Computed values

formula, symmetry, theory, rigidity modulus [GPa], tensile modulus [GPa], experiment
rhombohedral Dy₂CuAl₃, R-3m, r2SCAN, 58, 142, -
CuInSnS4, I-4, r2SCAN+rVV10, 21, 53, -
orthorhombic Y₂AlTe, Cmcm, r2SCAN+rVV10, 41, 101, -
trigonal BaAg₂MnV₂O₈, P-3, r2SCAN+rVV10, 32, 86, -
monoclinic NaNi₂O₄, Pc, r2SCAN, 42, 110, -
monoclinic K₂Sr₃Br₈, C2, r2SCAN, 8, 20, -
tetragonal Pt₈Ge, I4/mmm, r2SCAN, 48, 135, -
Ca3Al2Si3O12, Ia-3d, r2SCAN, 109, 269, "shear modulus 108.9 GPa (grossular, garnet, single crystal, 298 K, 99 mol% grossular)"
rhombohedral Tm₆NpO₁₂, R-3, r2SCAN, 67, 177, -
tetragonal FeCo₄Ni₄, I4/mmm, r2SCAN, 95, 248, -
Sc4PS3, Pm-3m, r2SCAN, 67, 166, -
monoclinic Nb₂MoO₆, P2₁/c, r2SCAN+rVV10, 97, 259, -
cubic Co₃Al₃Si₄, Im-3m, PBEsol, 67, 176, -
trigonal Sc₃Bi₂S, P-3m1, r2SCAN, 43, 108, -
Hf5MoSi4, P4/m, r2SCAN, 114, 278, -
orthorhombic CuBeGaSe₃, C222₁, r2SCAN, 38, 98, -
rhombohedral ScHf₄N₅, R-3m, r2SCAN, 167, 414, -
monoclinic LaCCl, C2/m, r2SCAN, 12, 30, -
rhombohedral Cs₃CuS₂, R-3c, r2SCAN+rVV10, 5, 14, -
trigonal CoGa₁₅Si₁₆O₄₈, P31m, r2SCAN, 75, 194, -
tetragonal Rb₃Ta(O₂)₄, I-42m, r2SCAN, 16, 41, -
FeIn3, P42/mnm, r2SCAN+rVV10, 31, 80, -
tetragonal Ba₃Fe₂O₆, I4/mmm, r2SCAN, 48, 125, -
rhombohedral Ti₂FeCoSb₂, R3m, r2SCAN, 72, 181, -
Ca4Al6O13, I-43m, r2SCAN, 36, 96, -
orthorhombic TiReB, Cmcm, r2SCAN+rVV10, 202, 492, -
Sm3ScO6, R-3, r2SCAN, 60, 158, -
tetragonal KN₃, -, r2SCAN, 14, 35, -
orthorhombic YZr₂Sn, Cmcm, r2SCAN, 47, 118, -
tetragonal Ti₄Nb₃Al₉, P4/mmm, r2SCAN, 73, 185, -
chalcopyrite CuGaS2, I-42d, r2SCAN+rVV10, 39, 102, -
tetragonal Ti₄MoC₄, I4/m, r2SCAN, 154, 379, -